First-principles data

Q: What does LDA give for AlB7Sb8 (space group Imm2, No. 44) (remark: doubtful: it includes the strain energy of another functional's geometry)?
A: The energy of mixing from AlSb and BSb in the P42/mnm structure is 97.32 meV/atom.